{"formula": "orthorhombic CaMo2O(PO4)2", "sg": "#62", "xc": "r2SCAN+U", "average partial charge on calcium by Bader partitioning [e]": 1.69, "average partial charge on molybdenum by Bader partitioning [e]": 2.04, "average partial charge on phosphorus by Bader partitioning [e]": 3.88, "average partial charge on oxygen by Bader partitioning [e]": -1.50}
{"formula": "monoclinic Li6Ge2O7", "sg": "#14", "xc": "hybrid DFT (HSE06)", "calculated energy band gap [eV]": 5.9}
{"formula": "Zr4CP2N", "sg": "P-3m1", "xc": "DFT (r2SCAN)", "unscreened intraband plasma energy [eV]": 3.67, "minimum unscreened plasma energy over polarizations [eV]": 2.31, "energy of the lowest plasmon mode [eV]": 19.15, "solar absorptance of an opaque sample [%]": 48, "VLT (10 nm film) [%]": 27, "width of the hyperbolic region [eV]": 0.06}
{"formula": "tetragonal Ca2Rh4Ge3Sb", "sg": "#115", "xc": "DFT (r2SCAN)", "color coordinate L*": 78, "color coordinate a*": 5, "CIELAB b*": 8, "CIELAB chroma": 10}
{"formula": "Ti2PdPt", "sg": "P4/mmm", "xc": "DFT (r2SCAN)", "imaginary dielectric function ε_2 (interband only) at 3 eV": 13, "imaginary dielectric function ε_2 (interband only) at 5 eV": 12}
{"formula": "hexagonal Ti6Ge2Si", "sg": "#189", "xc": "DFT (r2SCAN)", "main component V_zz of the EFG tensor at Ge [×10²¹ V/m²]": 8.18, "(V_xx − V_yy)/V_zz at the Ge site": 0.00, "magnitude of the Ge quadrupole coupling constant [MHz]": 38.8, "highest Ge NQR frequency [MHz]": 6.46, "main component V_zz of the EFG tensor at Si [×10²¹ V/m²]": -1.61, "(V_xx − V_yy)/V_zz at the Si site": 0.00}
{"formula": "hexagonal CaPt2", "sg": "#194", "xc": "DFT (r2SCAN)", "density of states at the Fermi level [per eV per atom]": 0.46}
{"formula": "tetragonal SrPd2SnBi", "sg": "#129", "xc": "DFT (r2SCAN)", "color coordinate L*": 80, "color coordinate a*": 1, "CIELAB b*": 29, "CIELAB chroma": 29}
{"formula": "Fe4Co3", "sg": "C2/m", "xc": "DFT (r2SCAN)", "average partial charge on iron by Bader partitioning [e]": 0.16, "average partial charge on cobalt by Bader partitioning [e]": -0.21}
{"formula": "monoclinic CsAgMnTe3", "sg": "#11", "xc": "r2SCAN+rVV10", "ρλ figure of merit along the worst transport axis [×10⁻¹⁶ Ω m²]": 319, "current spin polarisation P [%]": 47}
{"formula": "monoclinic BaPtAuSb2", "sg": "#11", "xc": "r2SCAN+rVV10", "imaginary dielectric function ε_2 (interband only) at 3 eV": 11, "imaginary dielectric function ε_2 (interband only) at 5 eV": 7.4}
{"formula": "trigonal Cs2MgMnH6", "sg": "#164", "xc": "DFT (r2SCAN)", "average partial charge on cesium by Bader partitioning [e]": 0.79, "average partial charge on magnesium by Bader partitioning [e]": 1.63, "average partial charge on manganese by Bader partitioning [e]": 0.64, "average partial charge on hydrogen by Bader partitioning [e]": -0.64}
{"formula": "Ca2Ir3Ga", "sg": "R-3m", "xc": "DFT (r2SCAN)", "n(Ir 5d) per atom summed over filled states": 8.3, "occupied Ir 5d band center relative to the Fermi level [eV]": -2.45, "n(Ga 4s) per atom summed over filled states": 1.3, "occupied Ga 4s band center relative to the Fermi level [eV]": -7.40, "n(Ga 4p) per atom summed over filled states": 2.5, "occupied Ga 4p band center relative to the Fermi level [eV]": -3.50}
{"formula": "MnFeRh4Ga2", "sg": "P4/mmm", "xc": "DFT (r2SCAN)", "mean imaginary part of the interband dielectric function from 800 to 2500 nm": 22}
{"formula": "monoclinic PbIn2Br4", "sg": "#12", "xc": "r2SCAN+rVV10", "m_e* (11° from a*) [m_0]": 0.15, "b-axis electron effective mass [m_0]": 0.22, "m_e* (11° from [001]) [m_0]": 0.56}
{"formula": "trigonal HfZrN", "sg": "#156", "xc": "DFT (r2SCAN)", "plasma frequency ω_p [eV]": 3.93, "v_F,rms [×10⁵ m/s]": 3.39, "λ × ρ_0 [×10⁻¹⁶ Ω m²]": 11.9, "min. plasma freq. [eV]": 3.83, "Drude plasma energy (maximum over directions) [eV]": 4.12, "ρλ product along the best axis [×10⁻¹⁶ Ω m²]": 11.0}